[PBEsol] BaSrHfSnO6 [P4/nmm]: calculated band gap = 2.47 eV
[r2SCAN] PdIn [P-3m1] (remark: doubtful): mean Fermi velocity = 6.429 10⁵ m/s
[PBE] LaCeBr6 [P-6]: lattice constant a = 8.178 Å, lattice constant c = 4.429 Å, density = 4.910 g/cm³, mean distance to the nearest neighbour = 3.078 Å, shortest distance from Br to its first shell of neighbours = 3.068 Å, longest distance from Br to its first shell of neighbours = 3.727 Å
[PBE] CoZn5O6 [Cm] (remark: not the ground state): largest spin moment on one atom = 2.358 μB
[PBEsol] wurtzite SiGe: energy of formation = 0.04 eV per atom
[PBE+U] RbK2V3O8 [P-3m1]: calculated gap between filled and empty bands at the mesh's k-points, which can be wider than the band gap (0 if under 0.1 eV) = 2.03 eV
[PBE] InSe [P6_3/mmc], in the unit cell of InTe (remark: doubtful): mean Fermi velocity = 4.713 10⁵ m/s
[MACE-MPA-0 (machine-learned potential)] TiMo [Cmmm]: volume = 16.0 Å³ per atom
[PBE] CsCl-type RhZr, in the unit cell of CuZr: calculated band gap = 0.00 eV [experimental value: unstrained RhZr (phase not stated): band gap 0 eV (a metal, no gap)]
[PBE+D3(BJ)] BiP2 [P21/m]: density = 6.990 g/cm³, mean distance to the nearest neighbour = 2.370 Å, lattice constant a = 4.230 Å, lattice constant b = 4.385 Å, lattice constant c = 7.151 Å, β of the conventional cell = 103.9 °
[PBE+D3(BJ)] Mo4Se5Te3 [P3m1]: mean electron mass = 0.54 electron masses
[HSEsol] Y2LuScO6 [R3], R3 configuration, 23% heteroatomic pairs (remark: doubtful: it includes the strain energy of another functional's geometry): energy relative to the R3 order with 100% unlike pairs = 16.39 meV/atom
[r2SCAN] Hf2ZrO6 [P-3m1], at p = 5 GPa: calculated smallest direct gap = 4.259 eV
[PBEsol] monoclinic LiYO2 [P2_1/c]: calculated smallest direct gap = 4.218 eV
[MACE-MPA-0 (machine-learned potential)] CoPdPt [P3m1]: bulk modulus = 207 GPa
[PBE] NaBr [Fm-3m], in the unit cell of NaCl: calculated band gap = 4.76 eV [experimental value: unstrained NaBr (phase not stated): band gap 7.13 eV (single crystal, 78 K, reflection spectra)]